compound & symmetry & system & method & mean ε$_{trans}$ [%] \\
\hline
Ru4GeSi3 & R3 & +2.4% uniaxial strain along [0001] & DFT (r2SCAN) & -0.530 \\